| Compound | Symmetry | Case | Theory | Remark | Result |
|---|---|---|---|---|---|
| ordered MoSe1.5Te0.5 | P-1, no. 2 | P-1 atomic arrangement with 46% mixed pairs | r2SCAN+D3(BJ) | - | density 6.934 g/cm³; mean distance to the nearest neighbour 2.568 Å; lattice constant a 6.666 Å; lattice constant b 6.835 Å; lattice constant c 7.189 Å |
| ordered Mg0.2Zn0.8S0.8Te0.2 | I-4m2, no. 119 | using the MgCd4S4Te cell parameters | PBEsol | doubtful | hole mass (harmonic mean over directions) 0.552 m_e |
| CuSb3Ta2 | P-4m2, no. 115 | - | r²SCAN | - | density of states within about 0.2 eV of the Fermi level 0.525 states/eV per atom; shear modulus (Hill average) 79.62 GPa; Young's modulus (Hill average) 199.9 GPa; elastic constant C11 201.4 GPa; elastic constant C12 101.8 GPa; elastic constant C13 92.04 GPa |
| Al2Co4MgMn | Pmmm, no. 47 | - | HSE06 | doubtful: the cell isn't fully relaxed | volume 13.8 Å³/atom |
| Cd6S2Se3Te | Pm | - | HSE06@PBE | - | theoretical band gap 1.08 eV |
| Ag2Cu5 | I4/mmm, no. 139 | I4/mmm before relaxation | HSE06 | - | density of states within about 0.2 eV of the Fermi level 0.234 states/eV per atom |
| Mg5S2Te4Zn | P3m1, no. 156 | - | SOGGA | without LO-TO splitting | highest zone-center phonon frequency 371 cm-1 |
| CrV10 | C2/m, no. 12 | - | MACE-MPA-0 (machine-learned potential) | - | volume 13.1 Å³/atom |
| Hf2ZrSiSe8 | P-42m | - | r²SCAN | - | mean electron effective mass 0.25 m_e |
| ordered CaAl1.5Ga0.5Te4 | C2, no. 5 | - | PET-OMAD-S (machine-learned potential) | doubtful: it relaxed to a cell whose proportions differ from the given one's by over 8%; without LO-TO splitting | highest zone-center phonon frequency 338 cm-1 |
| LaY5Sb6 | C2/m | +4.5% shear strain between [100] and [010] | r²SCAN | - | density of states within about 0.4 eV of the Fermi level 0.124 states/eV per atom; energy relative to the unstrained cell 7.473 meV/atom; shear stress 1.729 GPa |
| PbSe5Sn4 | R-3m, no. 166 | - | r²SCAN | - | volume 27.7 Å³/atom |
| BaCd5Ir2 | Immm, no. 71 | using the BaIr2In5 cell parameters | PBEsol | - | theoretical band gap 0.00 eV |
| terbium(III) oxide | P-3m1, no. 164 | -1% equibiaxial strain in (0001) | PBEsol | - | spin polarisation near the Fermi level -100 %; largest spin moment on one atom 5.812 μB; mean in-plane stress, positive in tension -3.022 GPa |
| Al3Co3Ni2Ti2 | P4mm, no. 99 | - | PBEsol | doubtful: the run may have ended in a false, metastable or unconverged electronic or spin state | lattice constant a 2.835 Å; lattice constant c 14.91 Å; longest distance from Ni to its first shell of neighbours 2.886 Å |
| Bi2Fr9Sb | Immm, no. 71 | - | PBEsol | - | volume 50.8 Å³/atom |